Calculated properties

crystal	symmetry	method	remark	result
CaPdZn (101) surface	No. 62	DFT (r2SCAN)	-	work function φ 2.84 eV
B4Mn2Ta	No. 71	DFT (r2SCAN)	-	maximum local magnetic moment 2.36 μ_B; μ_0M_s 0.88 T; absolute value of the spin polarization at EF 19 %; energy of the lowest non-ferromagnetic order relative to the ferromagnetic state 61 meV per magnetic atom
O4Rb5Tb	No. 59	G0W0@r²SCAN	4f levels left out	calculated difference between the direct and fundamental G0W0 band gaps without excitonic effects 0.00 eV
BaAl2O(BO3)2	R32	hybrid DFT (HSE06)	-	E_f -2.96 eV/atom
As3KSi3	No. 55	DFT (r2SCAN)	-	maximum directional lattice thermal conductivity at 300 K from the Boltzmann transport equation with r2SCAN 5.94 W/mK
MoN4Sr3	No. 15	DFT (r2SCAN)	-	maximum directional lattice thermal conductivity at 300 K from the Boltzmann transport equation with r2SCAN 2.08 W/mK
Cd2CuInS4	No. 121	DFT (PBEsol)	-	calculated band gap 0.25 eV
In3Ir2	No. 164	DFT (r2SCAN)	-	E_f -0.23 eV/atom